Formula; Case; Method; Remark; Valence band maximum below the vacuum level [eV]
In2BiSbTe6; 2D sheet; DFT (PBEsol); doubtful; 5.25
TiCl3; 2D sheet; DFT (PBE); -; 5.17